DFT results

Within PBE, a neutral Tl-site vacancy in rhombohedral VTlC2 (R3m) (supercell of 28 atoms) is found to have a mean outward NN displacement Δr around the defect of 0.087 angstrom and a maximum host-atom displacement of 0.310 angstrom.

Within PBE, tetragonal Hf2MgN3I(110) surface (P4/mmm) (9.0-Å-thick slab) is found to have a N(E) within ~0.2 eV of E_F of 0.255 states/eV per atom.

Within PET-OMat-S (machine-learned potential), Pd2LiBi (P4/mmm) (remark: without LO-TO splitting) is found to have an ω_max(Γ) of 364 1/cm.

Within PET-OMat-S+D3(BJ) (machine-learned potential), Si3Ge3N8 (C2) is found to have a mean atomic volume of 10 Å³/atom.

monoclinic Al6In(100) surface (C2/m) (14.2-Å-thick slab) was studied in PBE+D2, where its N(E) within ~0.2 eV of E_F equals 0.440 states/eV per atom.

Within PBE+D3, In4Ga4As3P5 (Amm2) (remark: doubtful: it includes the strain energy of another functional's geometry) is found to have a formation enthalpy of -0.3 eV/atom.

B substituting for C (next to 1 Si) in ZrSiC2 (R3m) (under +3.6% of biaxial strain in the (0001) plane (on the ordered crystal's own axes), 1 in 14) was studied in mBJ, where its total spin moment per cell equals 1 μB and its maximum local spin moment equals 0.318 μB.

The (111) surface of La3Mg (Pm-3m) (11.6 Å film) was studied in PBEsol, where its surface energy equals 0.8 J/m^2.

Sb replacing S in a sheet of ZrSSe (1 out of 12) was studied in LDA (remark: doubtful), where its electron work function equals 5.9 eV.

Within PBEsol, trigonal cadmium tin phosphide (P3m1) is found to have a calculated bandgap of 0.0 eV. Measurements on CdSnP2 (I-42d) find a band gap of 1.14 eV.

The (11-20) surface of Ag2ClBr (R-3m) (5.9 Å film) was studied in PET-MAD-S 1.6 (machine-learned potential), where its surface energy equals 0.4 J/m^2.

CoNi3Al4 (R-3m) was studied in LDA, where its N(E) within ~0.4 eV of E_F equals 0.511 states/eV per atom.

Hg3ZnCdSeTe4 (Cm) was studied in r2SCAN, where its formation enthalpy equals -0.4 eV/atom.

Within r2SCAN, hexagonal RuAg(11-20) surface (P-6m2) (8.1-Å-thick slab) (remark: doubtful: it includes the strain energy of another functional's geometry) is found to have a surface energy of 1.3 J/m^2.

A neutral Zn-site vacancy (site 2 of 3) in rhombohedral ordered Mg0.4Zn0.6O (R3m) (supercell of 30 atoms) was studied in PBE (remark: doubtful: the moment doesn't fit the electron count, so bands are partly filled on this k-mesh), where its total spin moment per cell equals 1.867 μB and its maximum local spin moment equals 0.340 μB.

HfGeO4 (I41/a) was studied in PBEsol, where its formation enthalpy equals -2.7 eV/atom.

Within PBEsol, orthorhombic NbRuO4(100) surface (Cmmm) (13.0-Å-thick slab) is found to have an electron work function of 4.9 eV.

tetragonal copper gallium disulfide (P4/mmm) was studied in r2SCAN, where its N(E) within ~0.4 eV of E_F equals 0.357 states/eV per atom.

Within MACE-MPA-0 (machine-learned potential), triclinic HfGeSi2N4O2 (P1) is found to have a bulk modulus B of 86 GPa.

Within r²SCAN+rVV10, a sheet of orthorhombic chromium sulfur bromide (Pmmn) (2-layer-thick film) is found to have a total magnetic moment per atom of 1.0 Bohr magnetons per atom.

A sheet of HfZrN2I2 (R3m) (2 layers) was studied in PBE+D3(BJ), where its cleavage energy E_cl equals 0.4 J/m^2.

tetragonal TiZrSr2O6 (P4/mmm) was studied in rigid-ion Morse (force field), where its mean atomic volume equals 13 Å³/atom.

orthorhombic WHfO4(010) surface (Cmmm) (3.5-Å-thick slab) was studied in r2SCAN, where its surface energy equals 1.3 J/m^2.

Within PBE, a neutral Si antisite on the C site in rhombohedral SnSi3CGe3 (R3m) (vs. pure elements, 32 atoms/cell) is found to have a ΔE_f of -0.9 eV.